Simulation summary

When an O atom (bonded to 1 In, 1 Ga and 1 Zn; 2.45 Å from the defect) at an O vacancy holding two H (charge 0; as two H on metals; the missing O was bonded to 2 In and 2 Zn; nearest metals Zn at 1.8 Å, Zn at 2.0 Å, In at 2.2 Å, Ga at 3.4 Å and Ga at 3.5 Å) in amorphous InGaZnO4 generated with a cooling rate of 270 K/ps is calculated with HSE06 on r²SCAN geometries (remark: such values missed their lab check; a learned potential made the glass; includes a lasting rearrangement of the glass; the sign means little, as η is near 1), the C_Q(¹⁷O) is 4.43 MHz.